First-principles data

Compound  System  Method  Reaction enthalpy at 298 K [eV]
the reaction Sc(Me-amd)Cp2(g) + 25/4 [AlH(CH3)2]2(g) → Al3Sc(s) + 2 AlCp(g) + 15/2 Al(CH3)3(g) + C2H4(g) + 2 HCN(g) + 13/2 H2(g) + 5/2 CH4(g)  Me-amd: N,N'-dimethylacetamidinate  CCSD(T) with measured sublimation enthalpies and rev-vdW-DF2's formation energy of the solid  9.69